Simulation summary

bond scission of adsorbed SiH2I2 that gives SiH2I* and I* on molybdenum (321); RPBE//rev-vdW-DF2 (remark: it probably has a faster way to split; no saddle, as the path falls straight to the products; a reactant or product has no intact minimum; further bonds break past the saddle); barrier along the proposed path, relative to the gas-phase reactant: -2.81 eV
O–O bond breaking (O2* → 2 O*) on Ru(0001) at an acac precoverage of 2.5 per nm², 1.59 nm² cell, acac: acetylacetonate; optB88-vdW//rev-vdW-DF2 (remark: the same calculation in rev-vdW-DF2 missed its lab check on clean surfaces' barriers; the barrier may be far too high, as the top wasn't joined to the reactant; any barrier to entering the layer is left out; no saddle, as the path falls straight to the products); barrier along the proposed path, relative to the gas-phase reactant: -2.39 eV